crystal & symmetry & case & theory & remark & result \\
\hline
monoclinic Pt₃CoO₄ & Cc, monoclinic & - & DFT (r2SCAN) & - & highest spin magnetic moment among all atomic sites 2.570 μB \\
C12H36Cl12O6S6Tc3 & P-1 & - & r2SCAN+rVV10+SOC & - & highest spin magnetic moment among all atomic sites 2.450 μB; largest magnitude of the atomic orbital moment μ_L 0.033 μB \\
monoclinic Gd₂TaNbO₈ & P2, monoclinic & - & PBEsol+SOC & - & highest spin magnetic moment among all atomic sites 6.742 μB; largest magnitude of the atomic orbital moment μ_L 0.015 μB \\
monoclinic MgV₅O₁₂ & C2, monoclinic & [100] axis strained uniaxially by -1% & hybrid DFT (HSE06) & - & highest spin magnetic moment among all atomic sites 2.158 μB; E_strain 0.391 meV atom⁻¹; uniaxial stress (tension positive) -0.932 GPa \\
cubic Ca₆Cr₂O & Fm3̄m, cubic & - & HISS & not the ground state & highest spin magnetic moment among all atomic sites 4.797 μB \\
orthorhombic V₄O₉ & Pnma, orthorhombic & [010] axis strained uniaxially by +1% & hybrid DFT (HSE06) & - & highest spin magnetic moment among all atomic sites 0.823 μB \\
hexagonal BaFe₄O₇ & P6₃/m, hexagonal & [11̄00] axis strained uniaxially by +0.75% & hybrid DFT (HSE06) & not the ground state & highest spin magnetic moment among all atomic sites 4.210 μB; E_strain 0.349 meV atom⁻¹; uniaxial stress (tension positive) 1.089 GPa \\
cubic Gd₃In₅O₁₂ & Ia3̄d, cubic & - & PBEsol+SOC & - & highest spin magnetic moment among all atomic sites 6.745 μB; largest magnitude of the atomic orbital moment μ_L 0.017 μB \\